Q: What does r²SCAN give for Ti₅B₄C₃ in P3̄m1, #164?
A: The G-modulus is 229 GPa and the Young's modulus E is 530 GPa.

Q: What does r2SCAN+rVV10 give for SnHgCs₂Te₄ in Fddd, #70?
A: The G-modulus is 5 GPa and the Young's modulus E is 14 GPa.

Q: What does r²SCAN give for Cu₄AgYO₈ in I4̄, #82?
A: The G-modulus is 52 GPa and the Young's modulus E is 139 GPa.

Q: What does r²SCAN give for Ni₄Co₃Si₁₃As in R3, #146?
A: The G-modulus is 78 GPa and the Young's modulus E is 204 GPa.

Q: What does r²SCAN give for Al₄Ga₂S₉ in Cmc2₁, #36?
A: The G-modulus is 20 GPa and the Young's modulus E is 51 GPa.

Q: What does r2SCAN+rVV10 give for Sn₅AlK in P1, #1?
A: The G-modulus is 22 GPa and the Young's modulus E is 56 GPa.

Q: What does r²SCAN give for BiAl₅Ga₄Sb₆As₂ in P1, #1?
A: The G-modulus is 35 GPa and the Young's modulus E is 87 GPa.

Q: What does r²SCAN give for spinel zinc silicate?
A: The G-modulus is 83 GPa and the Young's modulus E is 220 GPa.

Task: estimate the r²SCAN result for RuTcY in Amm2, #38.
Answer: G-modulus 43 GPa and Young's modulus E 118 GPa

Q: What does r2SCAN+rVV10 give for antimony pentasulfide in P2₁, #4?
A: The G-modulus is 6 GPa and the Young's modulus E is 15 GPa.

Q: What does r2SCAN+rVV10 give for Cu₃K₃P₂ in R3̄m, #166?
A: The G-modulus is 15 GPa and the Young's modulus E is 39 GPa.

Q: What does r²SCAN give for PtIrBa₆ in R3, #146?
A: The G-modulus is 5 GPa and the Young's modulus E is 13 GPa.